We ran harmonic transition-state theory on r²SCAN+rVV10//rev-vdW-DF2 on the dissociation of adsorbed (CH3)2NNH2 into adsorbed N(CH3)2 and adsorbed NH2 on Ru(0001) bearing 1.9 1,3-cyclohexadiene molecules per nm² (1.59 nm² cell, chd: 1,3-cyclohexadiene) (remark: the same calculation in rev-vdW-DF2 missed its lab check on clean surfaces' barriers; any barrier to entering the layer is left out; may be too fast, as any rise to the separated fragments isn't counted) and found that its log10 of the reactive uptake coefficient at 300 °C, excluding site blocking by the layer is 0.0.

We ran harmonic transition-state theory on rev-vdW-DF2 on the reaction H2* → 2 H* on Al-terminated γ-TiAl(110) precovered with 10.2 CH3 per nm² (simulation cell of 1.37 nm² in the surface plane) (remark: this method missed its lab check on clean surfaces' barriers; the layer has a lower arrangement that the search missed; the surface itself rearranges; counts from the reactant's rearranged layer; may include a further rebuilding of the surface) and found that its log10 of the reactive uptake coefficient at 300 °C, excluding site blocking by the layer is -12.3.

We ran harmonic transition-state theory on r²SCAN+rVV10//rev-vdW-DF2 on the reaction Co(CO)3(NO)* → Co(CO)3* + NO* on Al/Co-terminated CoAl(110) precovered with 2.2 CH3CH(CH2)CH3 per nm² (0.91 nm² cell) (remark: the same calculation in rev-vdW-DF2 missed its lab check on clean surfaces' barriers; the layer rearranges into a higher form than its reference, and a lower one may exist; the barrier may be far too high, as the top wasn't joined to the reactant; no saddle, as the path falls straight to the products; the slab's lower magnetic state isn't used; may be too fast, as any rise to the separated fragments isn't counted) and found that its log10 of the reactive uptake coefficient at 300 °C, excluding site blocking by the layer is 0.0.

When the reaction Al(CH3)2Cl* → Al(CH3)Cl* + CH3* on Al-terminated RuAl(100) precovered with 2.5 acac per nm² (1.61 nm² cell, acac: acetylacetonate) is calculated with harmonic transition-state theory on RPBE//rev-vdW-DF2 (remark: the saddle has no imaginary mode on a rigid slab; any barrier to entering the layer is left out; may be too fast, as any rise to the separated fragments isn't counted), the log10 of the reactive uptake coefficient at 300 °C, excluding site blocking by the layer is -16.7.

We ran harmonic transition-state theory on r²SCAN+rVV10//rev-vdW-DF2 on the fragmentation of surface-bound SiH3N(CH3)2 into N(CH3)2 and SiH3 adsorbates on Si-terminated TaSi2(10-12) after preadsorption of 7.9 × 10¹⁴ Br atoms/cm² (simulation cell of 1.53 nm² in the surface plane) (remark: the same calculation in rev-vdW-DF2 missed its lab check on clean surfaces' barriers; the layer has a lower arrangement that the search missed; the saddle has no imaginary mode on a rigid slab; the surface itself rearranges; the layer rearranges into a higher form than its reference, and a lower one may exist; may include a further rebuilding of the surface; a lower path, on which other bonds change too, may exist; may be too fast, as any rise to the separated fragments isn't counted) and found that its log10 of the reactive uptake coefficient at 300 °C, excluding site blocking by the layer is -36.0.

We ran harmonic transition-state theory on RPBE//rev-vdW-DF2 on the reaction MoCp(CO)2(NO)* → MoCp(CO)2* + NO* on Mo(321) precovered with 1.8 (Cp) per nm² (simulation cell of 1.67 nm² in the surface plane) (remark: the saddle has no imaginary mode on a rigid slab; may be too fast, as any rise to the separated fragments isn't counted) and found that its log10 of the reactive uptake coefficient at 300 °C, excluding site blocking by the layer is 0.0.

We ran harmonic transition-state theory on rev-vdW-DF2 on SiCl2* dissociation to SiCl* and Cl* on the Co/Si-terminated CoSi(100) surface at a preadsorbed O coverage of 10.2 nm⁻² (simulation cell of 1.17 nm² in the surface plane) (remark: this method missed its lab check on clean surfaces' barriers; the saddle has no imaginary mode on a rigid slab; the surface itself rearranges; counts from the reactant's rearranged layer; may include a further rebuilding of the surface; any barrier to entering the layer is left out) and found that its log10 of the reactive uptake coefficient at 300 °C, excluding site blocking by the layer is 0.0.

We ran harmonic transition-state theory on optB88-vdW//rev-vdW-DF2 on SiCl4* dissociation into SiCl3* and Cl* on Si-terminated Mo3Si(110) with 16.3 preadsorbed O atoms per nm² (simulation cell of 1.35 nm² in the surface plane) (remark: the same calculation in rev-vdW-DF2 missed its lab check on clean surfaces' barriers; the barrier may be too high, as the path starts above the reactants' lowest state; the surface itself rearranges; counts from the reactant's rearranged layer; the top may be too high, as its layer is in a higher form than the reactant's; the search may have missed a lower arrangement of the layer; may include a further rebuilding of the surface; the barrier may be too low, as DFT didn't follow the whole path; a lower path may have been missed; may be too fast, as any rise to the separated fragments isn't counted) and found that its log10 of the reactive uptake coefficient at 300 °C, excluding site blocking by the layer is -11.5.

When N2H4* → 2 NH2* on Cl-precovered Ir(111) (7.8 Cl/nm²) (1.03 nm² of surface per periodic cell) is calculated with harmonic transition-state theory on optB88-vdW//rev-vdW-DF2 (remark: the same calculation in rev-vdW-DF2 missed its lab check on clean surfaces' barriers; the search may have missed a lower arrangement of the layer; any barrier to entering the layer is left out; the saddle is mainly another motion than the bond's breaking), the log10 of the reactive uptake coefficient at 300 °C, excluding site blocking by the layer is 0.0.

We ran harmonic transition-state theory on rev-vdW-DF2 on the reaction Cu(P(CH3)3)(acac)* → Cu(CH3C(O)CHC(CH2)O)(P(CH3)3)* + H* on Al-terminated θ-CuAl2(001) precovered with 5.5 CH3 per nm² (1.83 nm² cell, acac: acetylacetonate) (remark: this method missed its lab check on clean surfaces' barriers; the surface itself rearranges; the layer rearranges into a higher form than its reference, and a lower one may exist; may be too fast, as any rise to the separated fragments isn't counted) and found that its log10 of the reactive uptake coefficient at 300 °C, excluding site blocking by the layer is 0.0.

We ran harmonic transition-state theory on rev-vdW-DF2 on O loss from WO2Cl2* to give WOCl2* and O* on the Si-terminated (112) facet of tetragonal-phase WSi2 already carrying 8.0 Cl adatoms per nm² (simulation cell of 1.24 nm² in the surface plane) (remark: this method missed its lab check on clean surfaces' barriers; the layer has a lower arrangement that the search missed; the surface itself rearranges; the layer rearranges into a higher form than its reference, and a lower one may exist; may include a further rebuilding of the surface; may be too fast, as any rise to the separated fragments isn't counted) and found that its log10 of the reactive uptake coefficient at 300 °C, excluding site blocking by the layer is -8.2.

When the reaction Rh(C2H4)2(Cp)* → Rh(C2H4)(Cp)* + C2H4* on Rh(211) precovered with 1.7 (Cp) per nm² (simulation cell of 1.78 nm² in the surface plane) is calculated with harmonic transition-state theory on r²SCAN+rVV10//rev-vdW-DF2 (remark: the same calculation in rev-vdW-DF2 missed its lab check on clean surfaces' barriers; the layer rearranges into a higher form than its reference, and a lower one may exist; the search may have missed a lower arrangement of the layer; the slab's lower magnetic state isn't used; may be too fast, as any rise to the separated fragments isn't counted), the log10 of the reactive uptake coefficient at 300 °C, excluding site blocking by the layer is 0.0.

We ran harmonic transition-state theory on RPBE//rev-vdW-DF2 on the reaction Co(EtCp)2* → Co(cyclo[C(CHCH3)CHCHCHCH])(EtCp)* + H* on Si-terminated CoSi2(111) precovered with 5.4 Cl per nm² (simulation cell of 1.49 nm² in the surface plane) (remark: may be too fast, as any rise to the separated fragments isn't counted) and found that its log10 of the reactive uptake coefficient at 300 °C, excluding site blocking by the layer is -5.3.

We ran harmonic transition-state theory on rev-vdW-DF2 on the reaction Ni(EtCp)2* → Ni(EtCp)* + (EtCp)* on Ni/Si-terminated NiSi(111) precovered with 2.6 H per nm² (simulation cell of 1.54 nm² in the surface plane) (remark: this method missed its lab check on clean surfaces' barriers; any barrier to entering the layer is left out; DFT didn't follow the whole path; may be too fast, as any rise to the separated fragments isn't counted) and found that its log10 of the reactive uptake coefficient at 300 °C, excluding site blocking by the layer is -4.1.

When the Pt(CH3)2(CO)2* → Pt(CH2)(CH3)(CO)2* + H* step on PtSi(011) with Si termination, axes b < a < c, and 5.7 Cl per nm² preadsorbed (simulation cell of 1.58 nm² in the surface plane) is calculated with harmonic transition-state theory on RPBE//rev-vdW-DF2 (remark: the surface itself rearranges; may be too fast, as any rise to the separated fragments isn't counted), the log10 of the reactive uptake coefficient at 300 °C, excluding site blocking by the layer is -29.2.

When the SiH3Cl* → SiH2Cl* + H* step on IrSi(011) with Si termination, axes b < a < c, and 19.1 Ir per nm² preadsorbed (simulation cell of 1.57 nm² in the surface plane) is calculated with harmonic transition-state theory on optB88-vdW//rev-vdW-DF2 (remark: the same calculation in rev-vdW-DF2 missed its lab check on clean surfaces' barriers; the saddle is mainly another motion than the bond's breaking), the log10 γ at 300 °C, γ = reaction probability per gas-surface collision is 0.0.